With RPBE at r2SCAN's lattice, we obtain for a S–Ga defect pair (SAs–GaAs) in GaAs (charge -1, Cs symmetry, atom: the defect's S, with 4 Ga as neighbours) a highest local vibrational mode (LVM) frequency with only this atom allowed to move (64-site supercell, single-k-point sampling) of 254 cm-1.

With DFT-r2SCAN, we obtain for a N–C defect pair (NGe–CGe) in Ge (at the measured lattice, charge -1, C3v symmetry, atom: the defect's N, with 3 Ge as neighbours) (remark: a nearby empty level may soften the modes too much; the cell may be too small) an Einstein frequency along the stiffest axis (all other atoms fixed) of 542 cm-1, a second-highest vibrational wavenumber from the single-atom partial Hessian (all other atoms frozen) of 541 cm-1 and a lowest vibrational wavenumber from the single-atom partial Hessian (all other atoms frozen) of 234 cm-1.

Calculations on a vacancy of Ga next to interstitial H in zinc-blende GaSb (space group F-43m) (charge -2, C3v symmetry, atom: the defect's H, with 1 Sb as neighbours) with DFT-r2SCAN yield an Einstein frequency along the stiffest axis (all other atoms fixed) of 1906 cm-1, a second-highest vibrational wavenumber from the single-atom partial Hessian (all other atoms frozen) of 382 cm-1 and a lowest vibrational wavenumber from the single-atom partial Hessian (all other atoms frozen) of 377 cm-1.

With PBEsol at r2SCAN's lattice, we obtain for substitutional F on the O site (FO) in ordered Hf$_{0.5}$Zr$_{0.5}$O$_{2}$ (space group Pc) (polar orthorhombic phase, Hf and Zr in alternate (001) planes, charge -1, at a 3-fold site of O, C1 symmetry, atom: the defect's F, with 2 Zr, 1 Hf and 4 O as neighbours) an Einstein frequency along the stiffest axis (all other atoms fixed) of 414 cm-1.

With DFT-r2SCAN, we obtain for Cd on Ga's site next to O on P's site in zinc-blende GaP (space group F-43m) (charge -2, Cs symmetry, atom: the defect's O, with 2 Ga and 1 Cd as neighbours) an Einstein frequency along the stiffest axis (all other atoms fixed) of 619 cm-1, a second-highest vibrational wavenumber from the single-atom partial Hessian (all other atoms frozen) of 347 cm-1 and a lowest vibrational wavenumber from the single-atom partial Hessian (all other atoms frozen) of 159 cm-1.

Calculations on Be on Al's site next to Si on Al's site in wurtzite AlN (space group P63mc) (charge +1, Cs symmetry, atom: the defect's Be, with 3 N as neighbours) with HSE06 at r2SCAN's lattice yield an Einstein frequency along the stiffest axis (all other atoms fixed) of 690 cm-1.

With RPBE at r2SCAN's lattice, we obtain for a Ti–S defect pair (TiSi–SC) in 4H-SiC (space group P6$_{3}$mc) (4H polytype, charge +1, Cs but nearly C3v symmetry, atom: the defect's S, with 3 Si and 1 Ti as neighbours) an Einstein frequency along the stiffest axis (all other atoms fixed) of 398 cm-1.

With DFT-r2SCAN, we obtain for O on Se's site next to interstitial H in 2H-WSe2 (space group P63/mmc) (2H polytype, at the measured lattice, charge +1, C3v symmetry, atom: the defect's O, with 1 H and 3 W as neighbours) an Einstein frequency along the stiffest axis (all other atoms fixed) of 992 cm-1, a second-highest vibrational wavenumber from the single-atom partial Hessian (all other atoms frozen) of 459 cm-1 and a lowest vibrational wavenumber from the single-atom partial Hessian (all other atoms frozen) of 456 cm-1.

Calculations on a C–C defect pair (CO–CO) in HfO$_{2}$ (space group Pca2$_{1}$) (charge +4, at a 4-fold site of O, C1 symmetry, atom: one of the defect's two C, with 1 C, 2 O and 3 Hf as neighbours) with DFT-r2SCAN yield an Einstein frequency along the stiffest axis (all other atoms fixed) of 1213 cm-1, a second-highest vibrational wavenumber from the single-atom partial Hessian (all other atoms frozen) of 957 cm-1 and a lowest vibrational wavenumber from the single-atom partial Hessian (all other atoms frozen) of 691 cm-1.

With HSE06 at r2SCAN's lattice, we obtain for the nitrogen–vacancy centre (VC–NC) in diamond (C) (charge -2, nearly C3v symmetry, atom: the defect's N, with 3 C as neighbours) an Einstein frequency along the stiffest axis (all other atoms fixed) of 971 cm-1.

Calculations on Mg on Al's site next to N on O's site in rhombohedral LaAlO3 (space group R-3c) (charge +4, C1 symmetry, atom: the defect's N, with 2 O and 2 La as neighbours) with DFT-r2SCAN yield an Einstein frequency along the stiffest axis (all other atoms fixed) of 927 cm-1, a second-highest vibrational wavenumber from the single-atom partial Hessian (all other atoms frozen) of 877 cm-1 and a lowest vibrational wavenumber from the single-atom partial Hessian (all other atoms frozen) of 546 cm-1.

Calculations on substitutional Al on the Sc site (AlSc) in cubic Sc$_{2}$O$_{3}$ (space group Ia-3) (charge +1, C1 symmetry, atom: the defect's Al, with 5 O as neighbours) with DFT-r2SCAN yield an Einstein frequency along the stiffest axis (all other atoms fixed) of 446 cm-1, a second-highest vibrational wavenumber from the single-atom partial Hessian (all other atoms frozen) of 394 cm-1 and a lowest vibrational wavenumber from the single-atom partial Hessian (all other atoms frozen) of 357 cm-1.